Simulation summary

formula  symmetry  case  method  remark  result
triclinic As2SO  P-1  -  rVV10  -  formation energy -0.43 eV per atom
tetragonal Rb2K2OBr2(001)  I4/mmm  d_slab = 8.6 Å  HSE06  -  electron affinity 1.07 eV
monoclinic Ga2AlBAs4  Cm  S substituting for As (site 1 of 4), 1-in-36 replacement  PET-OMAD-S (machine-learned potential)  -  substitution energy -0.81 eV
HgCd2  I4/mmm  (001) surface, 17.3 Å film  r2SCAN+rVV10  doubtful  density of states within about 0.2 eV of the Fermi level 0.422 states/eV per atom
MnHfSb2  P-3m1  (10-10) surface, 13.7 Å film  r2SCAN  -  work function 4.75 eV
monoclinic Sr3In4Ga2(010)  C2/m  d_slab = 9.7 Å  SG4  -  density of states within about 0.2 eV of the Fermi level 0.646 states/eV per atom
monoclinic BaTiS4  C2/c  -  HISS  -  calculated band gap 2.69 eV
tetragonal RhCo  I4_1/amd  -  PBEsol  -  bulk modulus 226 GPa